crystal; case; theory; remark; result
methyl-terminated amorphous SiO₂ with residual OH (2.8 Si-CH₃ and 1.4 OH per nm²), a model of SiOCH; "bis(ethylcyclopentadienyl)ruthenium adsorbed on a full inhibitor layer of hexamethyldisilazane (bound by SiMe3(NHSiMe3) + H* → SiC3H9* + SiC3H11N; 0.7 per nm²), 1.45 nm² cell"; r²SCAN+rVV10; "one patch of a glass that a learned potential made; the slab may have a lower form"; "shortest distance from the molecule's H to the surface's O 2.51 Å; height of the precursor's Ru above the undisturbed layer's top heavy atom 0.0 Å; net Bader charge of the adsorbed molecule 0.01 e"
native oxide of tungsten, modeled as amorphous WO₃ with 4.1 OH per nm²; "H2O adsorbed on a full inhibitor layer of butanethiol (bound by BuSH + OH* → C4H9S* + H2O; 4.1 per nm²), 1.46 nm² cell"; r²SCAN+rVV10; one patch of a glass that a learned potential made; "shortest distance from the molecule's H to the surface's O 2.04 Å; shortest distance from the molecule's H to the surface's S 2.54 Å; net Bader charge of the adsorbed molecule -0.01 e"